| Formula | Case | Theory | Remark | E_seg at the most stable site, relative to a bulk TiN interstitial site (negative = bound) [eV] |
|---|---|---|---|---|
| interstitial H at the Σ5 (210)[001] symmetric tilt grain boundary in rock-salt TiN | one impurity atom per 0.80 nm² | PBEsol | not checked against measurements | -2.52 |